Simulation summary

1. Al6PAs5 (P-4m2): r²SCAN+rVV10 (remark: doubtful: it includes the strain energy of another functional's geometry) formation energy -0.62 eV/atom
2. As1 Ga1 In1 Sb1 (I2₁2₁2₁): r²SCAN formation energy -0.29 eV/atom
3. Zn4Cu2Ga (I4/mmm): PBEsol formation energy 0.05 eV/atom
4. SrCa2NP (P4/mmm): HSE06 formation energy -0.97 eV/atom
5. Mg2CdSc6In3 (C2/m): SOGGA11 formation energy -0.35 eV/atom
6. Cd1 S2 Se2 Zn3 (R3m): LDA formation energy -0.72 eV/atom
7. strontium nickel copper antimonide (Sr₂NiCuSb₂) (P6̄m2): GAM formation energy -0.32 eV/atom
8. Cd6 S1 Se4 Te1 (Cm): LDA (remark: doubtful: it includes the strain energy of another functional's geometry) formation energy -0.50 eV/atom
9. Ga7P2As4Sb (R3m): PET-OMAD-S (machine-learned potential) formation energy -0.29 eV/atom
10. Zr-Nb-V compound ZrNbV₄ (F4̄3m): HSE06 formation energy 0.03 eV/atom
11. aluminum silicide (AlSi) (P2₁/m): HSE06 (remark: doubtful: it includes the strain energy of another functional's geometry) formation energy 0.23 eV/atom
12. HfMoC (Fmmm): r²SCAN-L formation energy -0.05 eV/atom